Computed values

HSE06 + Boltzmann transport with a constant mean free path run on NbRhP (space group Pnma), r2SCAN structure, axes b < a < c (remark: not checked against measurements) finished: orbital MR (B ⊥ I, Bλ = 100 T nm, three-axis average) = 1.9 %, orbital MR (B ⊥ I, Bλ = 1000 T nm, three-axis average) = 55 %, orbital Δρ/ρ (B ∥ I, three-axis average, Bℓ = 100 T nm) = 1.4 %, orbital Δρ/ρ (B ∥ I, three-axis average, Bℓ = 1000 T nm) = 31 %
transition-state theory on rev-vdW-DF2//r²SCAN+rVV10 run on bare W(110) slab, reaction [C2H5S]* + Hf(NMe2)4 → NMe2* + [C2H5S]Hf(NMe2)3 (Hf(NMe2)4 = tetrakis(dimethylamido)hafnium) at a full inhibitor layer of ethanethiol (bound by EtSH → C2H5S* + ½ H2; 6.1 per nm²), less one molecule per cell,, 1.48 nm² periodic slab, gas held at 10 Pa (remark: not checked against measurements; from a constrained structure, not a true saddle; with estimated vibrations) finished: common logarithm of the forward reaction rate coefficient (per second, from the adsorbed state) at 250 °C = -9.5
PBEsol + non-self-consistent spin-orbit coupling on rescaled r²SCAN geometries run on cubic zirconium nitride (space group Fm-3m, cubic), free-standing 0.46 nm thick (100) film, 2-atomic-layer film with current flowing along [011] at 300 K (remark: not checked against measurements) finished: Sharvin conductance per unit width = 7.75 G₀/nm, conductance per unit cross-section in the ballistic limit = 1.32 ×10¹⁵ S/m², bulk-normalized ballistic conductance per area = 1.16, (σ/τ)/(σ/τ)_bulk at equal constant τ = 0.922
r2SCAN run on low-density amorphous structure of InGaZnO4 at 4.75 grams per cubic centimetre, O atom (bonded to 3 In and 1 Zn; 3.17 Å from the defect) at interstitial H (charge +1; as a hydroxyl; nearest metals Zn at 2.5 Å, Ga at 2.6 Å, Zn at 2.6 Å, In at 2.6 Å and In at 2.8 Å) (remark: not checked against measurements; a learned potential made the glass; without the cell's charged background, about 0.2 eV higher per unit of positive charge; with the core hole its sign may differ) finished: initial-state O 1s core-level binding energy shift relative to the O average in the defect-free film = 0.21 eV, O 1s binding energy shift in the initial-state approximation, relative to the same atom without the defect = 0.21 eV
transition-state theory on HSE06-D3(BJ)//r²SCAN+rVV10 run on amorphous HfO2 surface bearing 6.7 OH groups per nm², 3-hexyne adsorbed, 1.19 nm² periodic slab, gas held at 10 Pa (remark: not checked against measurements; one patch of a glass that a learned potential made) finished: common logarithm of the fraction of sites occupied by the intact molecule at equilibrium at 250 °C, disregarding reactions = -3.5
r²SCAN+rVV10 run on rutile-structured TiO2 with 2 lanthanum substituted for titanium and 1 missing oxygen atom per 8 formula units, film orientation: (001), biaxial strain: 0%, space group: P1, configuration: lowest in energy found (remark: not checked against measurements; the rutile cell is partly reconstructed) finished: deformation energy vs. the unstressed lattice = 0.0 meV per formula unit, in-plane stress (σ_xx + σ_yy)/2 (tensile positive) = 0.0 GPa
optB88-vdW//r²SCAN+rVV10 run on amorphous Si3N4 with 4.3 NH2 and 4.3 NH per nm², reaction [C5H7O2]* + HfCp2Cl2 → Cl* + [C5H7O2]Hf(C5H5)2Cl (HfCp2Cl2 = dichlorobis(cyclopentadienyl)hafnium) at a full inhibitor layer of acetylacetone (enol) (bound by Hacac + NH2* → C5H7O2* + NH3; 3.4 per nm²), 1.16 nm² cell (remark: not checked against measurements; from a constrained structure, not a true saddle; its edge-sharing tetrahedra may be unusually reactive; one patch of a glass that a learned potential made; the slab has a lower form) finished: E_TS relative to the separated reactants = 4.73 eV, reaction barrier from the adsorbed state = 5.68 eV
r2SCAN run on amorphous indium zinc oxide with an atomic In:Zn ratio of 1:3, O atom (bonded to 2 In and 2 Zn; 3.88 Å from the defect) at an O vacancy (charge +2; the missing O was bonded to 2 In and 2 Zn; nearest metals In at 2.2 Å, Zn at 2.5 Å, Zn at 2.5 Å, In at 2.7 Å and In at 3.2 Å) (remark: such values missed their lab check; a learned potential made the glass) finished: oxygen-17 quadrupolar coupling C_Q = -0.86 MHz, EFG tensor asymmetry = 0.71